r²SCAN+SOC run on LiYW2O8 (P2/c), electrons (remark: The electrons are so heavy that they may hop rather than move in bands, which the calculation assumes) finished: maximum power factor divided by relaxation time at room temperature = 9.1 ×10¹⁰ W/(m K² s), maximum power factor divided by relaxation time at 600 K = 14 ×10¹⁰ W/(m K² s), maximum power factor divided by relaxation time at 900 K = 14 ×10¹⁰ W/(m K² s)